HSE06 ΔSCF on r2SCAN+rVV10 geometries run on gaseous tetrafluorooxotungsten (WOF4), F atom (bonded to W; one of 4 alike), one molecule in free space (remark: its lab check passed, but lacked some of these elements) finished: F 1s photoelectron peak position on a vacuum-referenced binding-energy scale calibrated with one experimental line = 693.15 eV, F 1s binding energy minus that of F bonded to H in gaseous HF = -1.16 eV
r2SCAN+rVV10//rev-vdW-DF2 run on the reaction ring-C6* → chain-C6* on Ni-terminated δ-Ni2Si(100) (axes b < a < c), chain-C6: a chain of bare carbon atoms, ring-C6: a ring of bare carbon atoms (remark: the same calculation in rev-vdW-DF2 missed its lab check) finished: E_TS − E_IS, with the adsorbed reactant as initial state = 0.26 eV
transition-state theory on r2SCAN+rVV10 run on clean W(110) surface, reaction Hf(NEtMe)4 → Hf(NEtMe)3* + NEtMe* (Hf(NEtMe)4 = tetrakis(ethylmethylamido)hafnium) at a full inhibitor layer of butylphosphonic acid (bound by BuPO3H2 → PC4H10O3* + ½ H2; 5.4 per nm²), surface cell area 1.48 nm², p = 10 Pa (remark: not checked against measurements; a surface atom is drawn up, over an unknown barrier; from a constrained structure, not a true saddle; its electronic state is in doubt; the final products' energy is unknown; the inhibitors move aside, over an unknown barrier; the top may be a constrained point on the way into the layer; with estimated vibrations) finished: log10(net TOF / s⁻¹) at 150 °C, without competing reactions = -115.4, log10(net TOF / s⁻¹) at 250 °C, without competing reactions = -94.7, log10(net TOF / s⁻¹) at 350 °C, without competing reactions = -80.6
r2SCAN run on S impurity at the Σ7 (321)[-111] symmetric tilt grain boundary of face-centered cubic Ir, solute at the Ir site with the most free volume, 1 atom per 0.83 nm² (remark: this method missed its lab check) finished: impurity segregation energy with respect to the substitutional position in bulk Ir (negative = attractive) = -2.04 eV
rev-vdW-DF2 run on cyclic adsorbate cyclo[CCHCHCHCHCH] on a Mo(110) slab (remark: this method missed its lab check) finished: formation energy relative to CH4(g) and H2(g) = 4.66 eV
HSE06 on r2SCAN geometries run on non-crystalline In–Ga–Zn oxide with [In]:[Ga]:[Zn] = 10:1:1, hydroxyl's H at interstitial H (charge -1; with two electrons trapped on metals) (remark: such values missed their lab check, which had only other elements; a learned potential made the glass; most sites may ionize in a larger cell; some sites aren't minima in HSE06; most sites include a lasting rearrangement of the glass; most sites are probably less stable than at charge +1) finished: avg. absolute ²H QCC (C_Q, 17 sites) = 0.249 MHz, min. absolute ²H QCC (C_Q, 17 sites) = 0.173 MHz, ²H nuclear quadrupole coupling constant C_Q (absolute value, maximum over 17 sites) = 0.292 MHz, ²H NQCC (C_Q) magnitude scatter (1σ, N = 17 sites) = 0.034 MHz, size of the quadrupole coupling C_Q of ²H (mean over the 4 sites where its O is bonded to 2 In) = 0.216 MHz, mean abs(C_Q) for ²H over the 3 sites whose O is coordinated to 2 In + 1 Zn = 0.254 MHz
transition-state theory on ωB97M-V//r2SCAN+rVV10 run on a-SiO2 with a surface OH coverage of 4.1 per nm², dichlorobis(cyclopentadienyl)hafnium adsorbed, surface cell area 1.45 nm², p = 10 Pa (remark: not checked against measurements; one patch of a glass that a learned potential made; the reference surface relaxed to a lower form; the slab has a lower form) finished: log10 θ_eq of the intact molecule at 250 °C, neglecting reactions = -1.9
ωB97M-V//PBE0-D3(BJ) run on gas-phase reaction [Pb(OiPr)2]2 → 2 Pb(OiPr)2 (remark: not checked against measurements) finished: ΔH_298K of dissociation = 187.3 kJ mol⁻¹, Gibbs free energy of reaction at 298 K and 1 bar = 118 kJ mol⁻¹, Gibbs free energy of reaction at 500 K and 1 bar = 70 kJ mol⁻¹, Gibbs free energy of reaction at 700 K and 1 bar = 22 kJ mol⁻¹
LAK + defect scattering theory run on cubic Al2Sc (space group Fd-3m), aluminum-on-scandium antisite (remark: not checked against measurements) finished: Δρ_0/c in the dilute limit = 16.9 μΩ cm per at.%
r2SCAN run on GaAs (gallium monoarsenide) (space group F-43m), ordered alloy formed by replacing 1 out of every 4 Ga atoms with Al, Ga3AlAs4 (P-43m), uncharged cell, pure shear stress on (111) along [11-2], other stresses zero (remark: not checked against measurements; another distortion may set in much earlier; earlier instabilities weren't tested) finished: ideal shear strength (first maximum of the true stress) = 6.39 GPa, engineering shear strain γ at the ideal shear strength = 42 %, relative change in ideal shear strength τ_max vs. the pure host = 0.6 %
r2SCAN on PBEsol geometries run on cubic Al2Ca (space group Fd-3m), random substitution of aluminum by calcium, 9% of Al sites, equivalent to 5.9 per 100 total lattice sites finished: DOS at E_F = 0.45 states/(eV atom)
HSE06+rVV10 on r2SCAN+rVV10 geometries run on Cu/InSe monolayer with one upper-face Se monovacancy (one Cu atom, no substrate) (remark: the same calculation in r2SCAN+rVV10 missed its lab check) finished: −ΔE_ads at the most stable site, relative to the free atom = 2.64 eV, relative energy of the permeation transition state (reference: isolated atom) = -1.53 eV, energy relative to an adatom on the pristine sheet at its deepest site = -1.50 eV, energy difference between the penetration transition state and an adatom on the pristine sheet, positive if the transition state is higher = -0.39 eV
r2SCAN with semicore states run on low-density amorphous InGaZnO4 (4.75 g/cm³), O atom (bonded to 2 Ga and 1 Zn at 1.86 to 1.97 Å), pristine, quenched model 1 (remark: such values missed their lab check; a learned potential made the glass) finished: C_Q(¹⁷O) = 5.04 MHz
rev-vdW-DF2//r2SCAN+rVV10 run on CH4 adsorbed on Si(110), with one H on each top Si atom, coverage 0.80 per nm², intact (remark: not checked against measurements) finished: adsorption energy, negative when adsorption is favourable = -0.10 eV
r2SCAN+rVV10//rev-vdW-DF2 run on the reaction NiHCl* + H* → NiCl* + H2* on Al/Ni-terminated NiAl(110) (remark: the same calculation in rev-vdW-DF2 missed its lab check) finished: transition-state energy relative to the separately adsorbed reactants = 1.29 eV
rev-vdW-DF2 run on Si(CH3)2(N(C(CH3)(NCH3))(CH3)) adsorbed on the (111) surface of nickel finished: Bader net charge Q_ads = 0.07 e, work function change upon adsorption at one adsorbate per 0.85 nm² = -1.87 eV, maximum harmonic vibrational wavenumber of the adsorbate = 3081 1/cm
LDA run on wurtzite AlN doped with O (6.25% of anion sites), charge-compensated by cation vacancies (2.08% of cation sites), supercell of Al47N45O3, σ_ij = 0 for all components finished: open-circuit LA velocity along c, v_L^D = 10.74 km s⁻¹
ωB97M-V//r2SCAN+rVV10 run on bare m-HfO2(001) with adsorbed AlCl3, coverage 0.95 per nm², reacted: split into AlCl2 (on Hf and O) and Cl (on Hf), 1 Al-Cl bond opened (remark: not checked against measurements; counts from the monomer, though the vapour can be largely dimers; the surface is metastable, as it has a lower form; other products may be lower) finished: energy change on reactive adsorption of the gas-phase molecule (negative if exothermic) = -5.13 eV
transition-state theory on rev-vdW-DF2//r2SCAN+rVV10 run on AlN(0001) surface terminated by NH2 on three quarters of the top Al and by NH3 on the remaining quarter, reaction N-H* + MoOCl4 → N-MoOCl3* + HCl, surface cell area 1.00 nm², p = 10 Pa (remark: this method missed its lab check on sticking probabilities; other bonds change too; the adsorbed by-product has given its proton to another atom; the polar slab has an unscreened field) finished: log10 of the rate constant of the reverse reaction in s⁻¹ at 250 °C = 4.3
r2SCAN run on wurtzite-type GaN with antimony substituted on 25% of the cation sites, zero stress, one Ga36Sb12N48 SQS supercell, coherent switching path through the planar layered-hexagonal structure (remark: not checked against measurements; an electronic state is unsure) finished: energy barrier for polarization reversal = 424.8 meV per formula unit, relative energy of the reversed state (initial state = 0, dopants not redistributed) = 40.1 meV per formula unit
ωB97M-V//r2SCAN+rVV10 run on Zr(NMe2)4 adsorbed on hydroxylated anatase TiO2(001), with 4.7 terminal OH per nm², coverage 0.78 per nm², intact (remark: not checked against measurements; the real surface's reconstruction is left out; at best metastable, as a reacted form is lower in r2SCAN+rVV10) finished: adsorption energy, negative when adsorption is favourable = -2.29 eV
PBEsol on r2SCAN geometries run on MoN (space group Pnma), Ni migration by the vacancy mechanism, on Mo's site, paired with a vacancy of Mo, axes b < c < a (remark: the same calculation in r2SCAN missed its lab check; the perfect host can distort, which makes this less sure) finished: Q at fixed vacancy concentration = 2.19 eV
RPBE//rev-vdW-DF2 run on reaction Co(tmeda)Cl2* → Co(CH3N(CH2)CH2CH2N(CH3)CH3)Cl2* + H* on Co/Si-terminated CoSi(100), tmeda: tetramethylethylenediamine (remark: the barrier may be far too high, as the path may not begin at the reactant's lowest pose) finished: E_TS − E_IS, with the adsorbed reactant as initial state = 1.11 eV, apparent activation energy relative to the gas-phase reactant = -0.03 eV
r2SCAN with spin–orbit coupling run on hexagonal Mg3Au (space group P63cm), after r2SCAN structural relaxation finished: ρλ along the a axis at constant λ = 16.4 ×10⁻¹⁶ Ω m², ρ₀λ product along c (constant mean free path approximation) = 21.8 ×10⁻¹⁶ Ω m², ratio λ/⟨σ⟩ of mean free path to direction-averaged conductivity (constant λ) = 17.9 ×10⁻¹⁶ Ω m²